orthorhombic NbWMo (Fmm2), (010) surface, 9.1-Å-thick slab | GGA-PBE | surface energy per unit area 2.75 J m-2
face-centered cubic elemental ruthenium, (111) surface, 4.4-Å-thick slab | EAM (force field) | surface energy per unit area 2.66 J m-2
hexagonal molybdenum monophosphide (P-6m2), (11-20) surface, 6.4-Å-thick slab | GGA-PBEsol (remark: doubtful: it includes the strain energy of another functional's geometry) | surface energy per unit area 2.68 J m-2
BaMgGe (P4/nmm), (100) surface, 6.9 Å film | GGA-PBEsol | surface energy per unit area 0.86 J m-2
tetragonal CoAl4 (I4/m), (001) surface, 5.7-Å-thick slab | PET-OMat-S (machine-learned potential) | surface energy per unit area 1.09 J m-2
MoPt2-type VPt2, (001) surface, 8.4-Å-thick slab | GGA-PBE | surface energy per unit area 2.18 J m-2
WC-type niobium(III) nitride, (11-20) surface, 4.4-Å-thick slab | RPBE (remark: doubtful: it includes the strain energy of another functional's geometry) | surface energy per unit area 2.66 J m-2
rhombohedral Bi4Te2Se (R-3m), (11-20) surface, 8.8-Å-thick slab | GGA-PBE (remark: doubtful: it includes the strain energy of another functional's geometry) | surface energy per unit area 0.45 J m-2
trigonal InGaSb2 (P3m1), (11-20) surface, 4.5-Å-thick slab | GGA-PBEsol | surface energy per unit area 0.37 J m-2
rhombohedral diiron trioxide (R-3c), (0001) surface, 8.9-Å-thick slab | CHGNet 0.3.0 (machine-learned potential) | surface energy per unit area 0.76 J m-2; vs expt.: Fe2O3 (haematite, R-3c): mean surface energy 1.357 J/m² (surface free energy in vacuo)
WMoSi4 (P4/mmm), (110) surface, 6.8 Å film | r²SCAN | surface energy per unit area 2.35 J m-2
cubic hafnium oxysulfide (P213), (001) surface, 5.6-Å-thick slab | GGA-PBE (remark: doubtful: it includes the strain energy of another functional's geometry) | surface energy per unit area 1.25 J m-2
L11 NiCu, (11-20) surface, 4.9-Å-thick slab | RPBE (remark: doubtful: it includes the strain energy of another functional's geometry) | surface energy per unit area 2.19 J m-2
monoclinic zirconium(IV) oxide (C2/m), (100) surface, 6.3-Å-thick slab | r²SCAN | surface energy per unit area 0.73 J m-2; vs expt.: ZrO2 (amorphous): mean surface energy 0.7 J/m² (surface enthalpy, derived from calorimetric data)
tetragonal Ni2Cu3 (I4/mmm), (110) surface, 5.3-Å-thick slab | MEAM (force field) | surface energy per unit area 1.53 J m-2
orthorhombic zirconium disilicide (Fddd), (001) surface, 11.2-Å-thick slab | r²SCAN (remark: doubtful: it includes the strain energy of another functional's geometry) | surface energy per unit area 1.71 J m-2
Na2Zn2S3 (P21/c), (010) surface, 3.5 Å film | GGA-PBEsol | surface energy per unit area 0.38 J m-2
rhombohedral B2NP (R3m), (11-20) surface, 8.7-Å-thick slab | GGA-PBEsol | surface energy per unit area 0.63 J m-2
rhombohedral InGaS3 (R3c), (11-20) surface, 6.4-Å-thick slab | PET-OMAD-S (machine-learned potential) | surface energy per unit area 0.37 J m-2
monoclinic Ga6P3Sb2As (C2), (100) surface, 12.3-Å-thick slab | r2SCAN+SOC (remark: doubtful: it includes the strain energy of another functional's geometry) | surface energy per unit area 0.62 J m-2
monoclinic Bi3SbS3Te3 (Cm), (010) surface, 6.3-Å-thick slab | GGA-PBE (remark: doubtful: it includes the strain energy of another functional's geometry) | surface energy per unit area 0.35 J m-2
monoclinic Al5InP3As3 (Cm), (010) surface, 17.9-Å-thick slab | GGA-PBEsol | surface energy per unit area 0.84 J m-2
trigonal NbMo2 (P-3m1), (10-10) surface, 11.6-Å-thick slab | GGA-PBEsol | surface energy per unit area 3.20 J m-2
scheelite lutetium vanadate, (001) surface, 5.5-Å-thick slab | GGA-PBE (remark: doubtful: it includes the strain energy of another functional's geometry) | surface energy per unit area 0.55 J m-2